Simulation summary

| Crystal | Symmetry | System | Functional | Remark | Result |
|---|---|---|---|---|---|
| CdSn2O2Br2 | C2/m | sheet, 3 layers | r²SCAN+rVV10 | - | mean distance to the nearest neighbour 2.344 Å; height between the outermost atoms 17.44 Å; mean spacing of the layers 6.728 Å |
| TaMo2S3Se3 | Cm, no. 8 | sheet, 2-layer-thick film | r²SCAN+D3(BJ) | - | mean distance to the nearest neighbour 2.460 Å; height between the outermost atoms 9.636 Å; mean spacing of the layers 6.251 Å |
| Nb2CSTe | P3m1, no. 156 | sheet, thickness 1 layer | r²SCAN+D3(BJ) | - | mean distance to the nearest neighbour 2.408 Å; height between the outermost atoms 5.973 Å; lattice constant a 3.337 Å |
| Hf2VZn | P4/mmm, no. 123 | (110) surface plane, 16.2 Å thin film | DFT-PBEsol | doubtful | mean distance to the nearest neighbour 2.741 Å; distance between the film's outermost nuclei 13.94 Å; shortest distance between two atoms 2.625 Å |
| ordered Zr0.8Ti0.2C | I4/mmm, no. 139 | (110) surface plane, 4.6 Å thin film | DFT-r2SCAN | - | mean distance to the nearest neighbour 2.174 Å; distance between the film's outermost nuclei 2.256 Å; shortest distance between two atoms 1.993 Å |
| Mn2Fe2PdNi3 | P4/mmm, no. 123 | (110) surface plane, 7.5 Å thin film | DFT-PBEsol | - | mean distance to the nearest neighbour 2.426 Å; distance between the film's outermost nuclei 5.971 Å; shortest distance between two atoms 2.373 Å |
| Sn3S4Se2 | R3, no. 146 | sheet, thickness 1 layer | HSE06+D3 | - | mean distance to the nearest neighbour 2.588 Å; height between the outermost atoms 3.035 Å; lattice constant a 6.410 Å |
| AuZn2Ga | - | (110) film, approximately 7 Å thick, with Hf on the outermost Au sites | DFT-PBEsol | - | mean distance to the nearest neighbour 2.567 Å; height between the outermost atoms 5.100 Å; distance from a replaced site to the nearest atom of the rest of the film 2.605 Å |